Simulation summary

Crystal, Method, Remark, Thermodynamic threshold (T = 0 K) [eV]
loss of F⁻ from RuF(CO) on gas-phase electron attachment to leave neutral Ru(CO), CCSD(T)//ωB97X-D3(BJ), not checked against measurements, 1.05